First-principles data

[PBEsol + transition-state theory with r2SCAN vibrations] RhSi (space group Pnma), V_RhV_Si (remark: the same calculation in r2SCAN missed its lab check on diffusion in compounds; a lower path may exist): log10 of the defect diffusion coefficient along the b axis in cm²/s at 300 °C = -13.7
[PBEsol + transition-state theory with r2SCAN vibrations] Al2Cu (space group I4/mcm), missing copper atom (remark: the same calculation in r2SCAN missed its lab check on diffusion in compounds): lg D of the migrating defect in the [001] direction (c axis), D in cm² s⁻¹, 300 °C = -8.8
[r2SCAN + transition-state theory with r2SCAN vibrations] the Cu vacancy on Al/Cu-terminated C2/m CuAl(100), ideal cut, lowest-energy termination, cell with β = 125° (remark: this method missed its lab check on pure metals' adatoms; this ideal face wouldn't be stable in equilibrium): base-10 logarithm of the defect diffusion coefficient (cm²/s) parallel to [0-10] at 300 °C = -10.1
[r2SCAN + transition-state theory with r2SCAN vibrations] atomic Ni adsorbed on the Al/Ni-terminated (110) facet of NiAl (structure type CsCl), unreconstructed surface (remark: this method missed its lab check on pure metals' adatoms; uses lower magnetic states in which it wasn't relaxed): base-10 logarithm of the defect diffusion coefficient (cm²/s) parallel to [001] at 300 °C = -6.0, lg(δD) for surface mass transport parallel to [001], δD in cm³/s, T = 100 °C, stoichiometric crystal = -36.2, lg(δD) for surface mass transport parallel to [001], δD in cm³/s, T = 300 °C, stoichiometric crystal = -27.2, lg(δD) for surface mass transport parallel to [001], δD in cm³/s, T = 400 °C, stoichiometric crystal = -24.7
[r2SCAN + transition-state theory with r2SCAN vibrations] Al3Os2 (space group I4/mmm), aluminum self-interstitial (remark: this method missed its lab check on diffusion in compounds; a lower path may exist; uses lower magnetic states in which it wasn't relaxed): lg D of the migrating defect in the [001] direction (c axis), D in cm² s⁻¹, 300 °C = -20.2
[r2SCAN + transition-state theory with r2SCAN vibrations] Mo5Si3 (space group I4/mcm), interstitial Mo (remark: this method missed its lab check on diffusion in compounds; its lowest form is Mo on Si's site plus Si interstitial): log10 D_defect (cm²/s) at 300 °C, in-plane (⊥ c) = -13.9
[r2SCAN + transition-state theory with r2SCAN vibrations] NbSi2 (space group P6_222), silicon self-interstitial (remark: this method missed its lab check on diffusion in compounds): log10 D_defect (cm²/s) at 300 °C, in-plane (⊥ c) = -6.9
[RPBE + transition-state theory with r2SCAN vibrations] AuAl (space group P21/m), Au vacancy, cell with β = 92° (remark: the same calculation in r2SCAN missed its lab check on diffusion in compounds; a lower path may exist; the path runs obliquely to this direction): log D_defect (D in cm²/s, base 10) at 300 °C across (001) = -10.5
[PBEsol + transition-state theory with r2SCAN vibrations] the Os vacancy on Os/Si-terminated CsCl-type OsSi(110), ideal cut (remark: the same calculation in r2SCAN missed its lab check on pure metals' adatoms; this ideal face wouldn't be stable in equilibrium): log10 D of the defect itself, not weighted by its concentration, in cm²/s at 300 °C across [001] = -31.1, log10 of the mass-transfer surface diffusivity δs·Ds in cm^3/s across [001] at 100 °C, stoichiometric composition = -58.9, log10 of the mass-transfer surface diffusivity δs·Ds in cm^3/s across [001] at 300 °C, stoichiometric composition = -41.7, log10 of the mass-transfer surface diffusivity δs·Ds in cm^3/s across [001] at 400 °C, stoichiometric composition = -37.0
[RPBE + transition-state theory with r2SCAN vibrations] Al3Nb(110) surface Al vacancy (D022, Al-terminated), bulk-truncated surface, most stable termination (remark: the same calculation in r2SCAN missed its lab check on pure metals' adatoms): log10 D of the defect itself, not weighted by its concentration, in cm²/s at 300 °C across [-110] = -10.9, log10 of the mass-transfer surface diffusivity δs·Ds in cm^3/s across [-110] at 100 °C, stoichiometric composition = -40.0, log10 of the mass-transfer surface diffusivity δs·Ds in cm^3/s across [-110] at 300 °C, stoichiometric composition = -29.1, log10 of the mass-transfer surface diffusivity δs·Ds in cm^3/s across [-110] at 400 °C, stoichiometric composition = -26.1
[PBEsol + transition-state theory with r2SCAN vibrations] Al3V (space group I4/mmm), Al vacancy, D022 structure (remark: the same calculation in r2SCAN missed its lab check on diffusion in compounds): log10 D_defect (cm²/s) at 300 °C, in-plane (⊥ c) = -7.6
[PBEsol + transition-state theory with r2SCAN vibrations] CaSi2 (space group R-3m), Si_Ca–V_Ca defect complex (remark: the same calculation in r2SCAN missed its lab check on diffusion in compounds; a lower path may exist): log10 D_defect (cm²/s) at 300 °C, in-plane (⊥ c) = -9.3